Simulation summary

tetragonal CHN, at 4.5 gigapascals; rVV10 (remark: without LO-TO splitting); highest optical phonon frequency at Γ: 3093 cm^-1
In5AlP6 (space group R3); r²SCAN (remark: without LO-TO splitting); highest optical phonon frequency at Γ: 399 cm^-1
Ag$_3$Pt (space group Pm$\bar{3}$m, #221), +2% [001] uniaxial strain; EAM (force field) (remark: without LO-TO splitting); highest optical phonon frequency at Γ: 192 cm^-1
ZnHg$_4$Se$_2$Te$_3$ (space group R3m, #160), under biaxial strain of -1% in the (11$\bar{2}$0) plane; Stillinger-Weber (force field) (remark: without LO-TO splitting); highest optical phonon frequency at Γ: 292 cm^-1